First-principles data

* K2Zn2AsSb (P-6m2, no. 187): PET-OMat-S (machine-learned potential) formation energy from the elements -0.41 eV per atom
* BiAlSb2S6 (R3m): MS1 (remark: doubtful: it includes the strain energy of another functional's geometry) formation energy from the elements -0.37 eV per atom